Computed values

PtCo2NiSi4 [Pm] | DFT-PBEsol | cell volume per atom 12.4 A^3/atom